Calculated properties

orthorhombic Ti-W compound TiW$_2$ (space group Fmmm, #69) by PBEsol → density of states within about 0.2 eV of the Fermi energy 0.981 states/eV per atom, mean Fermi speed 4.613 10⁵ m/s
rhombohedral Ta-Co compound TaCo$_3$ (space group R$\bar{3}$m, #166), (0001) facet, slab thickness = 4.1 Å by r²SCAN → theoretical band gap 0.00 eV